| compound | case | theory | remark | average defect-induced change in the initial-state O 1s binding energy of the same atoms [eV] |
|---|---|---|---|---|
| low-density a-InGaZnO4 model with ρ = 5.53 g·cm⁻³ | 12 O atoms (those within 4 Å of the defect) at an O vacancy (charge +2; the missing O was bonded to 2 In and 1 Ga; nearest metals In at 2.1 Å, In at 2.5 Å, Ga at 2.6 Å, Ga at 3.2 Å and Zn at 3.6 Å) | r²SCAN | not checked against measurements; a learned potential made the glass; includes a lasting rearrangement of the glass; without the cell's charged background, about 0.2 eV higher per unit of positive charge | 0.14 |